## Ag2CaSe2 (P-3m1)
HSE06 results
volume: 23.4 Å³ per atom

## C5NY4Zr2 (Cm)
PBEsol results
volume: 14.5 Å³ per atom

## Au2Cs3P2Rb (Pm), biaxial ε_∥ = +3%, (001) plane
optB88-vdW results
volume: 34.1 Å³ per atom

## Cd2HgTe4Zn (P3m1)
Stillinger-Weber (force field) results
volume: 32.4 Å³ per atom

## C2CrMoTaV (P4mm), uniaxially strained by -2% along [110]
PBEsol results
volume: 11.1 Å³ per atom

## Cl6Na2PbSn (R3)
N12-SX results
volume: 29.3 Å³ per atom

## Al4SrY (F-43m)
HSE06 results
volume: 21.8 Å³ per atom

## Mo3Ta (P4/nmm)
PET-MAD-S 1.6 (machine-learned potential) results
volume: 16.3 Å³ per atom